Formula & Space group & Functional & Remark & ΔH$_{mix}$ relative to InTe (I4/mcm) and GaTe (I4/mcm) [meV per atom] \\
\hline
ordered In$_{0.25}$Ga$_{0.75}$Te & #121 & PBE & doubtful: the cell and its end members may not have kept one structure & 26.17 \\